First-principles data

r²SCAN+rVV10 shifted to the HSE06 gap run on rhombohedral Na₄BaP₂ in R3̄m finished: refractive index at long wavelengths = 2.66, electronic permittivity = 7.06, refractive index at 589 nm = 3.28, birefringence at long wavelengths = 0.118, birefringence at 589 nm = 0.198, onset of direct absorption at 1 per μm = 1.65 eV
r²SCAN+rVV10 run on monoclinic PdSnSe₄ in P2/m finished: elastic constant (C44) = 45.1 GPa, elastic constant (C55) = 17.5 GPa, elastic constant (C66) = 8.7 GPa, elastic constant (C15) = 1.5 GPa, elastic constant (C25) = -9.4 GPa, elastic constant (C35) = 8.7 GPa